Computed values

vdW-DF2 predicts that atomic chlorine on the bare Pt(111) surface (adsorbate density 0.94 nm^-2) has a shortest Cl(adsorbate)-Pt(surface) bond length of 2.60 Å.